Simulation summary

| formula | symmetry | system | functional | remark | result |
|---|---|---|---|---|---|
| LaHg2 | P6/mmm | (11-20) surface, 12.5 Å film | r2SCAN+D4 | - | calculated band gap 0.00 eV |
| hübnerite (manganese tungstate) | - | (001) slab, 5.0 Å thick layer | PBEsol | - | mean distance to the nearest neighbour 1.821 Å; distance between the film's outermost nuclei 4.272 Å; shortest distance between two atoms 1.787 Å |
| B$_2$AlN$_3$(1 0 0) surface | I$\bar{4}$m2 | 8.2 Å film | PBE0@PBE | - | calculated smallest direct gap 3.649 eV |
| GaAl$_4$As$_3$Sb$_2$ | R3m | - | LDA | doubtful: it includes the strain energy of another functional's geometry | formation energy -0.31 eV/atom |
| In$_4$AlP$_5$(1 0 0) surface | Imm2 | 4.1 Å film | PBE | - | electron affinity 3.63 eV |
| Al$_7$P$_2$As$_5$ | R3m | Mg replacing Al (site 1 of 7), 1 in 21 | PBEsol | doubtful: it includes the strain energy of another functional's geometry | substitution energy 0.87 eV |
| Hg$_4$Cd$_4$Se$_4$TeS$_3$ | Imm2 | - | PBE | - | energy of mixing from HgCdSeTe and HgCdSeS in the Pmm2 structure 9.164 meV/atom |
| Hg$_5$STe$_4$ | R3m | - | PBEsol | - | density of states within about 0.4 eV of the Fermi level 0.036 states/eV per atom |
| Ba2ZrPbO6 | I4/m | N substituting for O (4-fold site), 16.7% N | r2SCAN | doubtful | largest spin moment on one atom 0.610 μB |
| WTiO$_4$(1 0 0) surface | Pmn2$_1$ | 8.5 Å film | r2SCAN | - | work function 3.36 eV |
| ScInAl$_2$N$_4$ | R$\bar{3}$m | - | PBE | - | formation energy -0.90 eV/atom |
| Zn$_3$Si$_2$GeN$_6$ | P31m | - | PBE | - | lattice constant a 5.403 Å; lattice constant c 5.296 Å; density 5.072 g/cm³; mean distance to the nearest neighbour 1.812 Å; shortest distance between two atoms 1.664 Å |